First-principles data

ordered Mg0.5Hg0.5S [Cm]; r2SCAN; calculated direct band gap: 2.017 eV